compound  symmetry  functional  remark  E_mix (ref. LaCuO2 and InCuO2, both R-3m) [meV atom⁻¹]
Cu2InLaO4  P2/m, No. 10  vdW-DF  doubtful: it includes the strain energy of another functional's geometry  63.84